DFT results

With LAK on r2SCAN geometries, we obtain for a Zn atom (bonded to 4 O; 3.28 Å from the defect) at an O vacancy holding two H (charge 0; as two H on metals; the missing O was bonded to 1 Ga and 2 Zn; nearest metals Zn at 1.5 Å, Zn at 2.7 Å, Zn at 2.8 Å, Zn at 3.5 Å and Ga at 3.5 Å) in InGaZnO$_{4}$ with an amorphous structure (remark: such values missed their lab check; a learned potential made the glass; the structure isn't a minimum in HSE06; includes a lasting rearrangement of the glass; the sign means little, as η is near 1) a quadrupole coupling C_Q of ⁶⁷Zn of -24.3 MHz.

With r2SCAN, we obtain for a Zn atom (bonded to 4 O at 1.88 to 2.08 Å) (the 2nd highest in coupling of 3 such) in amorphous In-Ga-Zn oxide (In:Ga:Zn = 1:1:4) (defect-free, quenched sample 2) (remark: such values missed their lab check; a learned potential made the glass) a quadrupole coupling C_Q of ⁶⁷Zn of -20.7 MHz and a field-gradient asymmetry η of 0.89.